Na₅O(OH)₃ (Cm, monoclinic), element: Na, temperature: 600, vacancies: 2 by PET-MAD corrected by r2SCAN, by classical dynamics (remark: an upper limit) => log₁₀ D*(Na) (value or upper bound, 600 K, 2% Na vacancies, MD with a DFT-corrected MLIP) -5.56 cm²/s, log Na-ion conductivity (or upper bound) at 600 K with 2% Na vacancies -0.56 log₁₀ of S/cm
Na3PO4 (P21), element: Na, temperature: 600, vacancies: 2 by PET-MAD corrected by r2SCAN, by classical dynamics (remark: an upper limit) => log₁₀ D*(Na) (value or upper bound, 600 K, 2% Na vacancies, MD with a DFT-corrected MLIP) -6.56 cm²/s, log Na-ion conductivity (or upper bound) at 600 K with 2% Na vacancies -1.38 log₁₀ of S/cm
Na3TbICl5 (P3c1), element: Na, temperature: 600, vacancies: 2 by PET-OMat corrected by r2SCAN+rVV10, by classical dynamics => log₁₀ D*(Na) (value or upper bound, 600 K, 2% Na vacancies, MD with a DFT-corrected MLIP) -5.21 cm²/s, log Na-ion conductivity (or upper bound) at 600 K with 2% Na vacancies -0.56 log₁₀ of S/cm, activation energy for Na diffusion with 2% Na vacancies from MD with a DFT-corrected potential 0.30 eV
NaDyCl4 (P2/c), element: Na, temperature: 600, vacancies: 2 by PET-OMat corrected by r2SCAN+rVV10, by classical dynamics (remark: an upper limit) => log₁₀ D*(Na) (value or upper bound, 600 K, 2% Na vacancies, MD with a DFT-corrected MLIP) -7.62 cm²/s, log Na-ion conductivity (or upper bound) at 600 K with 2% Na vacancies -3.18 log₁₀ of S/cm
NaBH₃ (C2/c, monoclinic), element: Na, temperature: 600, vacancies: 2 by PET-MAD corrected by r2SCAN, by classical dynamics (remark: an upper limit) => log₁₀ D*(Na) (value or upper bound, 600 K, 2% Na vacancies, MD with a DFT-corrected MLIP) -5.79 cm²/s, log Na-ion conductivity (or upper bound) at 600 K with 2% Na vacancies -1.03 log₁₀ of S/cm
NaCaErF6 (P3), element: Na, temperature: 600, vacancies: 2 by PET-OMat corrected by r2SCAN, by classical dynamics (remark: perhaps an upper limit) => log₁₀ D*(Na) (value or upper bound, 600 K, 2% Na vacancies, MD with a DFT-corrected MLIP) -5.56 cm²/s